First-principles data

Formula  Symmetry  Functional  Result
TlAg2HgF8  F222  r²SCAN  electron effective mass along the c axis 5.3 m0; effective mass of electrons along the crystallographic a axis 9.2 m0
HfZrO  P2_1/c  r²SCAN  G-modulus 111 GPa; Young's modulus (Y) 275 GPa; negative ratio of transverse to axial strain 0.24; ρ_calc 10.2 g/cm³; bulk modulus of elasticity 174 GPa; universal anisotropy factor A_U 0.01
BaIn3Sn  Cmcm  r²SCAN  volume-normalised absorption cross-section of a small spherical particle in water over 400–700 nm 12 μm²/μm³; volume-normalised absorption cross-section of a small spherical particle in water over 700–1350 nm 4.6 μm²/μm³
Tl3Zn2SnF9  P-3m1  r²SCAN with spin–orbit coupling  spin splitting of the valence band 0.00 meV; valence-band linear Rashba/Dresselhaus spin-splitting coefficient 0.00 eV Å; conduction-band spin splitting Δ_c 0.00 meV; k-linear conduction-band spin-splitting coefficient 0.00 eV Å
AgGeF5  C2/c  r²SCAN  main component V_zz of the EFG tensor at Ag -1.24 ×10²¹ V/m²; asymmetry parameter of the electric field gradient at Ag 0.56; main component V_zz of the EFG tensor at Ge 13.2 ×10²¹ V/m²; asymmetry parameter of the electric field gradient at Ge 0.07; abs(C_Q) for Ge 62.8 MHz; highest Ge NQR frequency 10.5 MHz
RaBe(PO4)F  Cc  r²SCAN with spin–orbit coupling  spin splitting of the valence band 53 meV; valence-band linear Rashba/Dresselhaus spin-splitting coefficient 0.31 eV Å; conduction-band spin splitting Δ_c 1 meV; k-linear conduction-band spin-splitting coefficient 0.09 eV Å
Sr8Pd3Pt2  Cmmm  r²SCAN  volume 31.1 Å³/atom
ordered CsTe0.5S0.5  Pnma  r²SCAN+rVV10  theoretical bandgap energy 2.17 eV
ScTiZn6  P-6m2  r²SCAN  volume-normalised absorption cross-section of a small spherical particle in water over 400–700 nm 16 μm²/μm³; volume-normalised absorption cross-section of a small spherical particle in water over 700–1350 nm 5.6 μm²/μm³
Co2FeF6  P42/mnm  r²SCAN+U  bulk/shear modulus ratio 3.40; longitudinal sound velocity 5.97 km s⁻¹; transverse sound velocity 2.75 km s⁻¹; average sound velocity 3.10 km s⁻¹; Debye temperature 404 K; lower limit of lattice thermal conductivity 1.2 W/(m K)
Mn4AuGeC2  P-6m2  r²SCAN  modulus of the C atomic spin moment with SO coupling 0.27 μB
SrYAl3O7  Cmm2  r²SCAN shifted to the HSE06 gap  n_∞ 1.71; high-frequency dielectric constant 2.92; real part of the complex refractive index at 589 nm 1.73; static electronic birefringence 0.023; 589 nm birefringence 0.024; Abbe coefficient 56
CuAuSe4  P2_1/m  r²SCAN  average Bader charge of Cu 0.43 e; average Bader charge of Au 0.16 e; average Bader charge of Se -0.15 e
GaVF6  R-3  r²SCAN+U  G-modulus 43.3 GPa; Young's modulus (Y) 93.3 GPa; negative ratio of transverse to axial strain 0.08; ρ_calc 4.05 g/cm³; bulk modulus of elasticity 30.7 GPa; universal anisotropy factor A_U 3.1
SrAuAl2  Cmcm  r²SCAN  intraband plasma frequency 4.25 eV; RMS Fermi velocity 6.67 ×10⁵ m/s; ρ_0 × λ 19.6 ×10⁻¹⁶ Ω m²; plasma frequency along the direction where it is lowest 3.73 eV; ω_p,max 4.85 eV; product of resistivity and electron mean free path along the most favourable axis 16.1 ×10⁻¹⁶ Ω m²
Ca3N2  C2/m  r²SCAN  DOS effective mass m_d* of the conduction band 0.32 m0; effective conduction band density of states (300 K) 4.6e+18 cm⁻³; gap to the next-higher conduction band 0.68 eV; effective mass of a hole (m*_h) 1.9 m0; hole DOS mass m_dh 2.3 m0; N_V (300 K) 8.8e+19 cm⁻³